{"formula": "MoReB", "sg": "Fmmm", "xc": "r2SCAN meta-GGA", "formation energy from the elements [eV atom⁻¹]": -0.31}
{"formula": "AgCu3S2", "sg": "P2_1", "xc": "r2SCAN meta-GGA", "formation energy from the elements [eV atom⁻¹]": -0.16}